DFT results

| formula | system | functional | remark | result |
|---|---|---|---|---|
| Ca-doped polar orthorhombic ZrO2 (Pca2₁) with Ca on 3.12% of cation sites and charge-compensating vacancies on 1.56% of O sites | (001) film at -1% biaxial strain, one quasi-random Zr31CaO63 cell | r²SCAN | not checked against measurements | mean static permittivity (at fixed strain) 24.9; static permittivity normal to the film (at fixed strain) 27.8; mean optical permittivity 4.97; static permittivity along the long axis a (at fixed strain) 21.1; static permittivity along b (at fixed strain) 25.7; static permittivity along the polar axis c (at fixed strain) 27.8 |
| rutile TiO2 with 1 Zr for Ti in 8 formula units | (110) film clamped to the lattice of SnO2, space group Cm, the ideal rutile cell's axes a ≤ b, single domain at 0 K and fixed strain | r²SCAN+rVV10 with PBEsol's Born charges and ε∞ | this method missed its lab check; functionals give different space groups; for one orientation of the dopants; the cell is polar, so this may be a frozen ferroelectric's response; undoped rutile TiO2 comes out much too soft | mean static permittivity 106; static permittivity normal to the film 107; static permittivity along a 82.3; static permittivity along b 82.3; static permittivity along c 154 |